{"compound": "Mn4Ti3Si4", "space_group": "Immm, #71", "method": "DFT (r2SCAN)", "electrons per atom (filled shells, Ti 3d)": 3.0, "band centre from the Fermi level (filled shells, Ti 3d) [eV]": -1.98, "electrons per atom (filled shells, Mn 3d)": 5.9, "band centre from the Fermi level (filled shells, Mn 3d) [eV]": -2.28, "electrons per atom (filled shells, Si 3p)": 3.2, "band centre from the Fermi level (filled shells, Si 3p) [eV]": -3.64}
{"compound": "Rh2CuAg3O6", "space_group": "C2/m, #12", "method": "DFT (r2SCAN)", "log moment slope with log volume": 0.19, "hydrostatic bulk modulus [GPa]": 151}